Simulation summary

[r2SCAN+rVV10] BaSn2Bi in P4/mmm: magnetic moment = 0.00 μB per atom
[r²SCAN] TcSi23O48 in P1 (remark: the magnetic order is undecided): magnetic moment = 0.04 μB per atom
[r²SCAN] olivine-type Mg2SnS4: magnetic moment = 0.00 μB per atom
[r²SCAN] Th5GeSe4 in Immm: magnetic moment = 0.00 μB per atom